DFT results

Formula; Case; Theory; Remark; Mean bond length of NH2 bound to 2 cations (at the surface) [Å]; Mean Bader charge of NH2 bound to 2 cations (at the surface) [e]; Mean Bader charge of NH3 bound to no cations (at the surface) [e]; Mean bond length of O bound to 2 cations (at the surface) [Å]; Mean Bader charge of O bound to 2 cations (at the surface) [e]
isolated AlN(11-20) slab of 10 cation planes built from the P6_3mc wurtzite phase; 27 Å² surface cell, 4 H2O added to each of the top and bottom faces; r2SCAN+rVV10; not checked against measurements; 1.91; -0.81; 0.04; 1.73; -1.63